DFT results

formula  symmetry  theory  result
PtAu  P4/nmm  DFT (PBEsol)  basal-plane ρλ 6.945 10⁻¹⁶ Ω m²; ρλ product along [001] 11.02 10⁻¹⁶ Ω m²
Ca2CuNiGe2  P-4m2  DFT (PBEsol)  basal-plane ρλ 10.56 10⁻¹⁶ Ω m²; ρλ product along [001] 48.70 10⁻¹⁶ Ω m²; VRH Poisson's ratio 0.260; longitudinal acoustic velocity (polycrystalline average) 4.775 km/s; polycrystalline shear wave velocity 2.718 km/s; Θ_D (elastic) 337.1 K
Au3ZnAl2  P4/mmm  DFT (PBEsol)  basal-plane ρλ 9.650 10⁻¹⁶ Ω m²; ρλ product along [001] 14.84 10⁻¹⁶ Ω m²; VRH Poisson's ratio 0.414; longitudinal acoustic velocity (polycrystalline average) 3.674 km/s; polycrystalline shear wave velocity 1.405 km/s; Θ_D (elastic) 189.2 K
SrCa3Li2  P4mm  DFT (PBEsol)  basal-plane ρλ 18.95 10⁻¹⁶ Ω m²; ρλ product along [001] 16.10 10⁻¹⁶ Ω m²; VRH Poisson's ratio 0.270; longitudinal acoustic velocity (polycrystalline average) 4.031 km/s; polycrystalline shear wave velocity 2.264 km/s; Θ_D (elastic) 227.4 K